compound, system, theory, remark, result
HfO2 on Si(001), O atom (bonded to 3 Hf at 2.04 to 2.12 Å; 2.7 Å from the defect's centre; 5.1 Å into the amorphous HfO2 from the interface) at an O vacancy (charge +2; 4.2 Å into the amorphous HfO2 from the interface) in a stack, PBEsol ΔSCF on HSE06 geometries, atoms' shifts narrowly missed their lab check; one small model of the interface; includes a wider rearrangement of the stack; atoms move off their sites; the defect has rebonded away from its first site; not converged with the cell's size, "O 1s binding energy shift relative to the average inside the defect-free amorphous HfO2 0.66 eV; initial-state (IS) core-level shift ΔE_IS of O 1s, with the mean binding energy inside the defect-free amorphous HfO2 taken as zero 0.69 eV; O 1s final-state shift, referenced to the mean peak position in the interior of the pristine amorphous HfO2 -0.03 eV"
"amorphous mixed oxide of indium, gallium and zinc in the atomic proportions 2:1:3", "O atom (of a hydroxyl; neighbours Zn at 2.23 Å (which has 4 O), Zn at 2.28 Å (5 O), In at 2.35 Å (6 O), In at 2.44 Å (6 O); H at 0.974 Å; 0.97 Å from the defect) at interstitial H (charge -1; as a hydroxyl; nearest metals Zn at 2.5 Å, Zn at 2.6 Å, In at 2.7 Å, In at 2.9 Å and Zn at 2.9 Å)", HSE06 ΔSCF on r²SCAN geometries, "a learned potential made the glass; it may ionize in a larger cell; metals trap two of the electrons, and in HSE06 such forms are almost never as stable as charge +1; without the cell's charged background, about 0.2 eV higher per unit of positive charge", O 1s core-level shift (CLS) from the mean O binding energy in the pristine film 1.27 eV
amorphous SiO2 with 4.1 Si-CH3 per nm², "O atom (in C5H10O2; bonded to H and C) of reacted tBuCOOH (turned into C6H13O2 (with CH3 from the slab, on Si)), coverage 0.69 per nm²", r²SCAN ΔSCF on r²SCAN+rVV10 geometries, "not checked against measurements; one small patch, and a learned potential made the glass; other products may be lower", core-level O 1s binding-energy shift (relative to O bonded to H and C in gaseous tBuCOOH) -1.99 eV; initial-state part of the O 1s shift (relative to O bonded to H and C in gaseous tBuCOOH) -1.01 eV; final-state (screening) part of the O 1s shift (relative to O bonded to H and C in gaseous tBuCOOH) -0.98 eV
amorphous HfO2 with an amorphous La2O3 overlayer, O atom (bonded to 1 Hf at 2.00 Å and 3 La at 2.51 to 2.63 Å; 1.3 Å into the amorphous La2O3 from the interface) in a stack, HSE06 ΔSCF, atoms' shifts narrowly missed their lab check; one small model of the interface, O 1s core-level shift with respect to the mean binding energy in the a-La2O3 interior 0.69 eV
amorphous In-Ga-Zn oxide (In:Ga:Zn = 4:2:3), "O atom (of a hydroxyl; neighbours In at 2.30 Å (which has 6 O), In at 2.33 Å (5 O), In at 2.33 Å (5 O); H at 0.971 Å; 0.97 Å from the defect) at interstitial H (charge -1; as a hydroxyl; nearest metals Zn at 2.5 Å, In at 2.7 Å, In at 2.7 Å, In at 2.9 Å and Ga at 3.1 Å)", LAK ΔSCF on r²SCAN geometries, "a learned potential made the glass; it may ionize in a larger cell; metals trap two of the electrons, and in HSE06 such forms are almost never as stable as charge +1; without the cell's charged background, about 0.2 eV higher per unit of positive charge", O 1s core-level shift (CLS) from the mean O binding energy in the pristine film 1.15 eV
amorphous In-Zn oxide (In:Zn = 1:3), "O atom (of a hydroxyl; neighbours Zn at 2.08 Å (which has 4 O), Zn at 2.09 Å (4 O), In at 2.32 Å (5 O); H at 0.974 Å; 0.97 Å from the defect) at an O vacancy holding two H (charge +2; as one H on metal and a hydroxyl; the missing O was bonded to 3 In and 1 Zn; nearest metals Zn at 2.1 Å, In at 2.1 Å, In at 2.2 Å, In at 2.7 Å and Zn at 2.8 Å)", HSE06 ΔSCF on r²SCAN geometries, "a learned potential made the glass; without the cell's charged background, about 0.2 eV higher per unit of positive charge", O 1s core-level shift (CLS) from the mean O binding energy in the pristine film 1.58 eV
HfO2/SiO2 on Si(001), O atom (bonded to 2 Si at 1.63 to 1.64 Å with an angle of 136°; 2.5 Å from the defect's centre; 0.6 Å into the amorphous SiO2 from the Si/SiO2 interface at the channel's upper face) at interstitial H (charge +1; 1.3 Å into the amorphous SiO2 from the Si/SiO2 interface at the channel's upper face) in a stack, r²SCAN ΔSCF on HSE06 geometries, atoms' shifts narrowly missed their lab check; one small model of the interface; not converged with the cell's size, ΔE_B(O 1s) relative to the same atom in the defect-free system 0.09 eV
amorphous In-Zn oxide (In:Zn = 2:1), "O atom (neighbours Zn at 1.96 Å (which has 4 O), In at 2.16 Å (5 O), In at 2.31 Å (5 O), In at 2.38 Å (6 O); 2.37 Å from the defect) at an O vacancy (charge +2; the missing O was bonded to 4 In; nearest metals In at 2.0 Å, In at 2.1 Å, In at 2.3 Å, In at 2.6 Å and In at 3.4 Å)", HSE06 ΔSCF on r²SCAN geometries, "not checked against measurements; a learned potential made the glass; without the cell's charged background, about 0.2 eV higher per unit of positive charge", O 1s core-level shift (CLS) from the mean O binding energy in the pristine film 0.04 eV
pristine RuAl(110), "O atom (in Cl2MoO2; bonded to Mo, and to Al of the surface) of reacted MoO2Cl2 (split into Cl2MoO (on Al and Ru) and O (on Al and Ru)), surface concentration Γ = 1.00 nm⁻²", PBEsol ΔSCF on r²SCAN+rVV10 geometries, not checked against measurements; other products may be lower, O 1s CLS vs. Mo-bonded O in gas-phase MoO2Cl2 (WF of the adsorbate-free surface added) -3.28 eV
InGaZnO4 in the amorphous state, "O atom (neighbours Ga at 1.93 Å (which has 4 O), In at 2.16 Å (5 O), In at 2.17 Å (6 O), In at 2.34 Å (6 O); 2.5 Å from the defect) at an O vacancy (charge 0; the missing O was bonded to 3 In and 1 Ga; nearest metals In at 1.8 Å, In at 2.0 Å, In at 2.2 Å, Ga at 2.4 Å and Ga at 3.3 Å)", LAK ΔSCF on r²SCAN geometries, not checked against measurements; a learned potential made the glass, O 1s core-level shift (CLS) from the mean O binding energy in the pristine film 0.11 eV
TaN(001)/a-HfO2/TaN(001) stack with 4.8 extra O atoms per nm², O atom (bonded to 4 Hf at 2.14 to 2.33 Å; 4.2 Å into the amorphous HfO2 from the electrode's outer plane) in a stack, LAK ΔSCF on r²SCAN geometries, "atoms' shifts narrowly missed their lab check; one small model of the interface; the stack has a lower, rebuilt form; the shift's zero is unsure by a few tenths of an eV", "O 1s BE shift (reference: mean peak position in amorphous HfO2, 3–5.5 Å from the metal) 0.14 eV"
amorphous SiO2 on amorphous InGaZnO4, "O atom (bonded to 1 Si at 1.61 Å, 1 In at 2.02 Å and 1 Zn at 2.30 Å; 2.6 Å from the defect's centre; 0.5 Å into the amorphous SiO2 from the interface) at an O vacancy with added F (charge +1; 2.1 Å into the amorphous SiO2 from the interface) in a stack", r²SCAN ΔSCF on HSE06 geometries, atoms' shifts narrowly missed their lab check; one small model of the interface; includes a wider rearrangement of the stack; atoms move off their sites; includes this model's interface dipole, O 1s binding energy shift relative to the average inside the defect-free amorphous InGaZnO4 0.89 eV
monoclinic gallium sesquioxide, "defect pair of magnesium incorporated on the gallium sublattice and a native gallium interstitial, charge +2, on the Ga site with 4 O at 1.84 to 1.87 Å and the Ga site with 6 O at 1.94 to 2.07 Å, atom: O with 3 Ga at 1.88 to 2.03 Å and 1 Mg at 1.98 Å, 2.0 Å from the defect", r²SCAN ΔSCF, such values missed their lab check, O 1s XPS chemical shift vs. the equivalent site in the defect-free crystal 0.74 eV; O 1s BE shift referenced to the mean over O sites in the pristine host 0.84 eV; initial-state contribution to the O 1s core-level shift relative to the same site in the perfect crystal 0.54 eV; ΔE_B(O 1s) due to final-state effects (vs. the same site in the pristine host) 0.20 eV
amorphous Ga-Zn mixed oxide with a molar Ga-to-Zn ratio of 1:1, "O atom (neighbours Ga at 1.88 Å (which has 4 O), Ga at 1.92 Å (4 O), Ga at 1.98 Å (4 O); 1.92 Å from the defect) at an O vacancy (charge +2; the missing O was bonded to 2 Ga and 2 Zn; nearest metals Ga at 1.8 Å, Ga at 2.4 Å, Zn at 2.5 Å, Zn at 2.8 Å and Zn at 2.8 Å)", r²SCAN ΔSCF, "not checked against measurements; a learned potential made the glass; includes a lasting rearrangement of the glass; without the cell's charged background, about 0.2 eV higher per unit of positive charge", O 1s core-level shift (CLS) from the mean O binding energy in the pristine film 0.98 eV
amorphous In3GaZn2O8 with an amorphous HfO2 overlayer, "O atom (bonded to 1 Ga at 1.91 Å, 1 Hf at 2.09 Å and 2 In at 2.16 to 2.33 Å; 2.2 Å from the defect's centre; 1.1 Å into the amorphous In3GaZn2O8 from the interface) at an O vacancy (charge +2; 1.6 Å into the amorphous In3GaZn2O8 from the interface) in a stack", HSE06 ΔSCF, atoms' shifts narrowly missed their lab check; one small model of the interface; includes a wider rearrangement of the stack, ΔE_B(O 1s) relative to the same atom in the defect-free system 0.98 eV
bare (111)-oriented rhodium surface, "O atom (bonded to C, and to Rh of the surface) of intact adsorbed acetic acid, surface concentration Γ = 1.01 nm⁻²", r²SCAN ΔSCF on r²SCAN+rVV10 geometries, not checked against measurements, "O 1s CLS vs. C-bonded O in gas-phase AcOH (WF of the adsorbate-free surface added) -0.87 eV; initial-state component of the O 1s binding energy shift with respect to O bound to C in gaseous AcOH, vacuum-referenced by adding the adsorbate-free surface's work function 2.20 eV; O 1s final-state shift (screening part only) vs. C-bonded O in AcOH(g), after adding the adsorbate-free surface work function -3.07 eV"